Calculated properties

Within B3LYP-D4/C-PCM, the intermediate species in Cd–S bond rupture via HF attack on Cd(OH)(H2O)2-SH (a molecular model of CdS) in aqueous medium (3 further explicit waters, etchant at 1 mol/L, a path on which the metal first binds the new group; at this point: with the bond whole and a new group other than water on the metal) is found to have a d(Cd–S) for the bond to the leaving group of 2.436 Å, a new Cd–F bond length of 2.218 Å and an angle θ between the newly formed bond and the bond to the leaving group (LG) of 124 °.